transition-state theory on ωB97M-V//r2SCAN+rVV10 run on amorphous SiO2 with 4.1 OH per nm², reaction O-[C4H12NSi]* + Hf(NEtMe)4 → O-Hf(NEtMe)3* + [C4H12NSi]NEtMe (Hf(NEtMe)4 = tetrakis(ethylmethylamido)hafnium) at a full inhibitor layer of bis(dimethylamino)dimethylsilane (bound by SiMe2(NMe2)2 + H* → SiC4H12N* + C2H7N; 2.1 per nm²), less one molecule per cell,, 1.45 nm² cell, gas at 10 Pa (remark: not checked against measurements; one patch of a glass that a learned potential made; the reference layer relaxed to a lower form; the slab has a lower form; with estimated vibrations) finished: log₁₀ of the net reaction rate per surface site (s⁻¹) at 150 °C, side reactions ignored = -13.2, log₁₀ of the net reaction rate per surface site (s⁻¹) at 250 °C, side reactions ignored = -11.3, log₁₀ of the net reaction rate per surface site (s⁻¹) at 350 °C, side reactions ignored = -10.0
transition-state theory on rev-vdW-DF2//r2SCAN+rVV10 run on a-Al2O3 with an OH site density of 7.2 sites/nm², reaction O-H* + benzaldehyde → O-(benzaldehyde·H)*, supercell area 1.11 nm², p_gas = 10 Pa (remark: this method missed its lab check on sticking probabilities; a higher saddle may lie on the way; no saddle was found; one patch of a glass that a learned potential made; other bonds change too; the path is probably at a poor site; the product can fall back, so it assumes a further step that takes 1 s; the slab has a lower form) finished: log₁₀ of the net reaction rate per surface site (s⁻¹) at 150 °C, side reactions ignored = -7.8, log₁₀ of the net reaction rate per surface site (s⁻¹) at 250 °C, side reactions ignored = -9.3, log₁₀ of the net reaction rate per surface site (s⁻¹) at 350 °C, side reactions ignored = -10.3, log₁₀ of the net reaction rate per surface site (s⁻¹) at 450 °C, side reactions ignored = -11.0
transition-state theory on r2SCAN+rVV10 run on clean (0001) facet of Ru, reaction C5H7O2* + NH3 → Hacac + NH2* at a full inhibitor layer of acetylacetone (enol) (bound by Hacac → C5H7O2* + ½ H2; 2.5 per nm²), supercell area 1.57 nm², p_gas = 10 Pa (remark: this method missed its lab check on layers' densities and losses; a higher saddle may lie on the way; the loss may only thin the layer) finished: log₁₀ of the net reaction rate per surface site (s⁻¹) at 150 °C, side reactions ignored = -6.6, log₁₀ of the net reaction rate per surface site (s⁻¹) at 250 °C, side reactions ignored = -5.1, log₁₀ of the net reaction rate per surface site (s⁻¹) at 350 °C, side reactions ignored = -4.0, log₁₀ of the net reaction rate per surface site (s⁻¹) at 450 °C, side reactions ignored = -3.3
transition-state theory on rev-vdW-DF2//r2SCAN+rVV10 run on clean (110) facet of W, reaction AlMe2(OiPr) → AlC4H10O* + CH3* (AlMe2(OiPr) = isopropoxodimethylaluminium) at a full inhibitor layer of butanethiol (bound by BuSH → C4H9* + S* + ½ H2; 2.7 per nm²), supercell area 1.48 nm², p_gas = 10 Pa (remark: not checked against measurements; from a constrained structure, not a true saddle; the inhibitors move aside, over an unknown barrier; the product can fall back, so it assumes a further step that takes 1 s; the top may be a constrained point on the way into the layer; with estimated vibrations) finished: log₁₀ of the net reaction rate per surface site (s⁻¹) at 150 °C, side reactions ignored = -3.6, log₁₀ of the net reaction rate per surface site (s⁻¹) at 250 °C, side reactions ignored = -3.4, log₁₀ of the net reaction rate per surface site (s⁻¹) at 350 °C, side reactions ignored = -4.6
transition-state theory on optB88-vdW//r2SCAN+rVV10 run on non-crystalline Si3N4 with 4.3 surface NH2 and 4.3 surface NH per square nanometer, reaction [C5H9O2]* + MoO2Cl2 → Cl* + [C5H9O2]MoO2Cl at a full inhibitor layer of pivalic acid (bound by tBuCOOH + NH2* → C5H9O2* + NH3; 3.4 per nm²), supercell area 1.16 nm², p_gas = 10 Pa (remark: not checked against measurements; a higher saddle may lie on the way; an unconfirmed saddle; its edge-sharing tetrahedra may be unusually reactive; one patch of a glass that a learned potential made; the by-product is still bonded; the slab has a lower form; with estimated vibrations) finished: log₁₀ of the net reaction rate per surface site (s⁻¹) at 250 °C, side reactions ignored = -19.4, log₁₀ of the net reaction rate per surface site (s⁻¹) at 400 °C, side reactions ignored = -15.1, log₁₀ of the net reaction rate per surface site (s⁻¹) at 550 °C, side reactions ignored = -12.4
transition-state theory on r2SCAN+rVV10 run on a-HfO2 with an OH site density of 6.7 sites/nm², reaction O-H* + HfCp2Cl2 → O-Hf(C5H5)2Cl* + HCl (HfCp2Cl2 = dichlorobis(cyclopentadienyl)hafnium) at a full inhibitor layer of aniline (bound by aniline + OH* → C6H6N* + H2O; 4.2 per nm²), less one molecule per cell,, supercell area 1.19 nm², p_gas = 10 Pa (remark: not checked against measurements; a surface atom is drawn up, over an unknown barrier; from a constrained structure, not a true saddle; one patch of a glass that a learned potential made; with estimated vibrations) finished: log₁₀ of the net reaction rate per surface site (s⁻¹) at 150 °C, side reactions ignored = -17.8, log₁₀ of the net reaction rate per surface site (s⁻¹) at 250 °C, side reactions ignored = -14.1, log₁₀ of the net reaction rate per surface site (s⁻¹) at 350 °C, side reactions ignored = -11.7
transition-state theory on r2SCAN+rVV10 run on clean (111) facet of Cu, reaction HfCp(NMe2)3 → C11H22HfN3* + H* (by C-H scission; HfCp(NMe2)3 = (cyclopentadienyl)tris(dimethylamido)hafnium) at a full inhibitor layer of 1,2,4-triazole (bound by triazole → C2H2N3* + ½ H2; 5.4 per nm²), supercell area 1.48 nm², p_gas = 10 Pa (remark: not checked against measurements; an unconfirmed saddle; assumes that the H is carried off; the inhibitors move aside, over an unknown barrier; with estimated vibrations) finished: log₁₀ of the net reaction rate per surface site (s⁻¹) at 150 °C, side reactions ignored = -2.4, log₁₀ of the net reaction rate per surface site (s⁻¹) at 250 °C, side reactions ignored = -1.7, log₁₀ of the net reaction rate per surface site (s⁻¹) at 350 °C, side reactions ignored = -1.8